Within ωB97X-D3(BJ), the gas-phase reaction HCl + Si(OSiH3)3 → H + SiCl(OSiH3)3 (second reactant: a molecular model of an E′ centre, which is a threefold Si with an unpaired electron; surface modeled: silica) is found to have an entropy change from separated reactants to the transition state on the doublet potential energy surface at 298 K and 1 bar of -145.7 J/(mol K) and a ZPE(TS) − ΣZPE(isolated reactants) for the doublet path of -3.4 kJ mol⁻¹.
Within ωB97X-D3(BJ), the vapor-phase ligand metathesis of BCl₃ with Al(C₂H₅)₃ giving BCl₂CH₂CH₃ and Al(C₂H₅)₂Cl is found to have a singlet TS entropy relative to isolated reactants (T = 298 K, p = 1 bar) of -187.3 J/(mol K) and a ΔZPE‡ (singlet, relative to separated reactants) of 6.1 kJ mol⁻¹.
Within ωB97X-D3(BJ), the gas-phase reaction MoO2Br2 + SiCl(OSiH3)3 → MoO(OSi(OSiH3)3)Br2Cl (second reactant: a molecular model of a chloride; surface modeled: silica) (remark: another of the model's groups binds in the highest saddle, which may lie too low) is found to have a singlet TS entropy relative to isolated reactants (T = 298 K, p = 1 bar) of -247.3 J/(mol K) and a ΔZPE‡ (singlet, relative to separated reactants) of 6.4 kJ mol⁻¹.
Within ωB97X-D3(BJ), the gas-phase insertion MoH2Cp2 + SiH2 → MoH(SiH3)Cp2 is found to have a singlet TS entropy relative to isolated reactants (T = 298 K, p = 1 bar) of -161.2 J/(mol K) and a ΔZPE‡ (singlet, relative to separated reactants) of 10.7 kJ mol⁻¹.
Within ωB97X-D3(BJ), the gas-phase protolysis Ir(acac)(CO)2 + N2H4 → Ir(NH2NH)(CO)2 + Hacac (Hacac: acetylacetone (enol), acac: acetylacetonate) is found to have a singlet TS entropy relative to isolated reactants (T = 298 K, p = 1 bar) of -161.9 J/(mol K) and a ΔZPE‡ (singlet, relative to separated reactants) of 0.2 kJ mol⁻¹.
Within ωB97X-D3(BJ), the gas-phase reaction Si(CH3)3(OCH3) + Si(OH)2(OSiH3)2 → Si(CH3)3(OSi(OH)(OSiH3)2) + CH3OH (second reactant: a molecular model of a geminal silanol; surface modeled: silica) is found to have a singlet TS entropy relative to isolated reactants (T = 298 K, p = 1 bar) of -215.0 J/(mol K) and a ΔZPE‡ (singlet, relative to separated reactants) of 5.9 kJ mol⁻¹.
Within ωB97X-D3(BJ), the gas-phase oxidative addition MoCp2 + H2O → MoHCp2(OH) is found to have a triplet-path activation entropy from the free reactants (298 K, 1 bar) of -140.0 J/(mol K) and a ZPE(TS) − ZPE(separated reactants) for the triplet channel of -0.9 kJ mol⁻¹.
Within ωB97X-D3(BJ), the abstraction SiBr₄(g) + SiH₃(g) → SiBr₃(g) + SiH₃Br(g) is found to have an entropy change from separated reactants to the transition state on the doublet potential energy surface at 298 K and 1 bar of -128.1 J/(mol K) and a ZPE(TS) − ΣZPE(isolated reactants) for the doublet path of 3.9 kJ mol⁻¹.
the abstraction Al(CH₃)₂Cl(g) + CH₃(g) → Al(CH₂)(CH₃)Cl(g) + CH₄(g) was studied in ωB97X-D3(BJ), where its entropy change from separated reactants to the transition state on the doublet potential energy surface at 298 K and 1 bar equals -128.7 J/(mol K) and its ZPE(TS) − ΣZPE(isolated reactants) for the doublet path equals -1.0 kJ mol⁻¹.
the vapor-phase ligand metathesis of GeCl₄ with Zn(C₂H₅)₂ giving GeCl₃CH₂CH₃ and Zn(C₂H₅)Cl was studied in ωB97X-D3(BJ), where its singlet TS entropy relative to isolated reactants (T = 298 K, p = 1 bar) equals -181.0 J/(mol K) and its ΔZPE‡ (singlet, relative to separated reactants) equals 3.5 kJ mol⁻¹.
the gas-phase reaction Al(CH3CH(CH3)O)(CH3)2 + Si(CH3)(OSiH3)3 → Al(CH3)3 + Si(OSiH3)3(OCH(CH3)2) (second reactant: a molecular model of a methyl; surface modeled: a low-k organosilicate) was studied in ωB97X-D3(BJ) (remark: another of the model's groups binds in the highest saddle, which may lie too low), where its singlet TS entropy relative to isolated reactants (T = 298 K, p = 1 bar) equals -250.5 J/(mol K) and its ΔZPE‡ (singlet, relative to separated reactants) equals 9.5 kJ mol⁻¹.
Within ωB97X-D3(BJ), the gas-phase addition MoO2Cl2 + NH3 → Mo(NH2O)(OH)Cl2 is found to have a triplet-path activation entropy from the free reactants (298 K, 1 bar) of -133.2 J/(mol K) and a ZPE(TS) − ZPE(separated reactants) for the triplet channel of 5.9 kJ mol⁻¹.